DFT results

Within rev-vdW-DF2//r²SCAN+rVV10, the reaction O-Sb(OEt)2* + Sb(SiMe3)3 → O-Sb(OEt)(Sb(SiMe3)2)* + SiMe3(OEt) (ligand swap with a co-reactant; following O-H* + Sb(OEt)3 → O-Sb(OEt)2* + EtOH; the grafted Sb is bonded to one O of the surface) on hydroxylated (101) surface of α-cristobalite SiO2, 4.9 OH nm⁻², all single silanols (1.63 nm² cell) (remark: not checked against measurements; includes a rearrangement after desorption) is found to have a ΔE_des of the gaseous product of -0.17 eV.

Within r²SCAN+rVV10, the ligand transfer F* + Hhfac → hfac* + HF, which hands hfac to a top Al atom (originally bonded to 5 F) on (11-20)-oriented α-AlF3 (1.39 nm² cell) (remark: not checked against measurements; includes a rearrangement after desorption) is found to have an energy change on desorption of the gaseous product of -0.38 eV.

Within RPBE//r²SCAN+rVV10, the etch step (*N)2(*NH)SiF + HF(g) + HF(g) → (*N)(*NH)SiF2 + *NH + HF(g) (HF breaking the Si-N back bond (to *N), with a second HF as the proton's relay) on a-Si3N4 with 4.3 NH2/nm² and 4.3 NH/nm² (at the Si that starts bonded to F at 1.61, N at 1.70, N at 1.78 and N at 1.82 Å, whose 1.78 Å bond breaks, 1.16 nm² cell) (remark: not checked against measurements; a better way to the gas may need less; its edge-sharing tetrahedra may be unusually reactive; one patch of a glass that a learned potential made; one site of one small amorphous model; the surface is metastable, as it has a lower form) is found to have an E_des of the gaseous product of 0.30 eV.

Within HSE06-D3(BJ)//r²SCAN+rVV10, the etch step (*Si)SiI3 + HI(g) → *SiH + SiI4(g) (HI breaking the last Si-Si back bond; once the site has reacted with 2 HI) on slab of Si(111) whose top-layer atoms are each capped with one H (1.15 nm² cell) (remark: not checked against measurements; a better way to the gas may need less; may include the relief of strain in an etched pit; other bonds change too; the product probably lies well above its usual form) is found to have an E_des of the gaseous product of 0.83 eV.

Within HSE06-D3(BJ)//r²SCAN+rVV10, the reaction O-H* + Zr(NMe2)4 → O-Zr(NMe2)3* + HNMe2 (first ligand exchange) on hydroxylated hexagonal La2O3(0001) with a surface OH concentration of 10.0 × 10¹⁴ cm⁻² (1.20 nm² cell) (remark: not checked against measurements; includes a rearrangement after desorption) is found to have a ΔE_des of the gaseous product of -0.26 eV.